{"compound": "orthorhombic HfMoGe", "space_group": "Pnma, orthorhombic", "system": "(100) surface, 10.4 Å thick", "method": "HSE12s", "remark": "doubtful: it includes the strain energy of another functional's geometry", "specific surface energy [J/m^2]": 3.02}
{"compound": "Mg2Y3Au3Zn", "space_group": "Amm2", "system": "(010) surface, 6.5 Å film", "method": "PET-OMat-S (machine-learned potential)", "specific surface energy [J/m^2]": 1.09}
{"compound": "cubic Ra2CaSeO6", "space_group": "Fm-3m, cubic", "system": "(110) surface, 5.9 Å thick", "method": "HSE06", "remark": "doubtful: it includes the strain energy of another functional's geometry", "specific surface energy [J/m^2]": 1.11}
{"compound": "Li2O", "space_group": "P42/mnm", "system": "(001) surface, 4.6 Å film", "method": "r2SCAN", "specific surface energy [J/m^2]": 1.34}
{"compound": "hexagonal Ti3Ni3GeSi2", "space_group": "P-62m, hexagonal", "system": "(10-10) surface, 10.5 Å thick", "method": "LDA", "remark": "doubtful: it includes the strain energy of another functional's geometry", "specific surface energy [J/m^2]": 3.01}
{"compound": "tetragonal Sc3Mo4", "space_group": "I4/mmm, tetragonal", "system": "(100) surface, 6.3 Å thick", "method": "HISS", "remark": "doubtful: it includes the strain energy of another functional's geometry", "specific surface energy [J/m^2]": 2.28}
{"compound": "tetragonal NaAgC2", "space_group": "P4/mmm, tetragonal", "system": "(110) surface, 7.9 Å thick", "method": "PBEsol+D3(BJ)", "remark": "doubtful: it includes the strain energy of another functional's geometry", "specific surface energy [J/m^2]": 0.36}
{"compound": "tetragonal LaTi2Ga4", "space_group": "I4/mmm, tetragonal", "system": "(100) surface, 10.3 Å thick", "method": "PET-MAD-S 1.6 (machine-learned potential)", "specific surface energy [J/m^2]": 1.39}
{"compound": "Hf4ZrRh", "space_group": "P4/mmm", "system": "(110) surface, 6.8 Å film", "method": "rMS-RPBEl", "remark": "doubtful: it includes the strain energy of another functional's geometry", "specific surface energy [J/m^2]": 1.67}
{"compound": "monoclinic MgIrP", "space_group": "P21/c, monoclinic", "system": "(010) surface, 5.2 Å thick", "method": "LDA", "remark": "doubtful: it includes the strain energy of another functional's geometry", "specific surface energy [J/m^2]": 1.75}
{"compound": "orthorhombic YRh2Bi2", "space_group": "Pmmn, orthorhombic", "system": "(010) surface, 4.7 Å thick", "method": "PBEsol", "specific surface energy [J/m^2]": 0.82}
{"compound": "Ta2CN", "space_group": "P-6m2", "system": "(11-20) surface, 8.9 Å film", "method": "r²SCAN+rVV10", "remark": "doubtful: it includes the strain energy of another functional's geometry", "specific surface energy [J/m^2]": 3.20}
{"compound": "hexagonal Hf2CSb", "space_group": "P63/mmc, hexagonal", "system": "(11-20) surface, 5.1 Å thick", "method": "PET-OMat-S (machine-learned potential)", "specific surface energy [J/m^2]": 1.78}
{"compound": "orthorhombic YZr2Ga", "space_group": "Cmcm, orthorhombic", "system": "(110) surface, 4.2 Å thick", "method": "HSE12s", "remark": "doubtful: it includes the strain energy of another functional's geometry", "specific surface energy [J/m^2]": 1.60}
{"compound": "V2WSi2", "space_group": "P4/mbm", "system": "(100) surface, 9.7 Å film", "method": "PET-OMAD-S (machine-learned potential)", "specific surface energy [J/m^2]": 2.60}
{"compound": "tetragonal B4CO4", "space_group": "I-4, tetragonal", "system": "(110) surface, 12.1 Å thick", "method": "r2SCAN", "specific surface energy [J/m^2]": 1.22}
{"compound": "monoclinic Sc6Te2Se", "space_group": "C2/m, monoclinic", "system": "(010) surface, 7.6 Å thick", "method": "r²SCAN+SOC", "remark": "doubtful: it includes the strain energy of another functional's geometry", "specific surface energy [J/m^2]": 1.15}
{"compound": "cubic MgTiZn2", "space_group": "Fm-3m, cubic", "system": "(110) surface, 8.9 Å thick", "method": "PBEsol", "specific surface energy [J/m^2]": 1.41}
{"compound": "HfGe2", "space_group": "P6222", "system": "(0001) surface, 16.3 Å film", "method": "PET-OMAD-S (machine-learned potential)", "specific surface energy [J/m^2]": 1.63}
{"compound": "Ga2AlSb3", "space_group": "Cmc21", "system": "(100) surface, 13.0 Å film", "method": "MACE-MPA-0 (machine-learned potential)", "specific surface energy [J/m^2]": 0.40}
{"compound": "tetragonal Sr4Mg5La", "space_group": "P4/mmm, tetragonal", "system": "(101) surface, 12.0 Å thick", "method": "PET-OMat-S (machine-learned potential)", "specific surface energy [J/m^2]": 0.55}
{"compound": "Nb4VGe3", "space_group": "I4/mcm", "system": "(100) surface, 10.0 Å film", "method": "PBEsol", "specific surface energy [J/m^2]": 2.69}
{"compound": "Mg4Rh2SnGe", "space_group": "P-6m2", "system": "(11-20) surface, 6.6 Å film", "method": "HSE06", "remark": "doubtful: it includes the strain energy of another functional's geometry", "specific surface energy [J/m^2]": 1.14}
{"compound": "Ta5Co", "space_group": "Cmmm", "system": "(010) surface, 6.6 Å film", "method": "EAM (force field)", "specific surface energy [J/m^2]": 2.12}